Simulation summary

CF3COOH adsorbed on α-cristobalite SiO2(101) with 2.4 OSiMe3 and 2.4 OH per nm², coverage 0.61 per nm², reacted: C3H4O2F3 (with CH3 from the surface, on Si)
functional: HSE06-D3//r2SCAN+rVV10
remark: not checked against measurements; one of several forms of this termination; other products may be lower
reactive adsorption energy from the gas (negative if exothermic): -1.59 eV

NO on Si(100)-(2×1) where every dimer carries one OH on one atom and one H on the other, the OH always on the same side of the row, coverage 0.85 per nm², reacted: its N on 2 Si, its O on 1 Si, inserted into a surface bond, and in the surface 2 Si-Si bonds opened
functional: HSE06-D3//r2SCAN+rVV10
remark: not checked against measurements; other products may be lower
reactive adsorption energy from the gas (negative if exothermic): -1.57 eV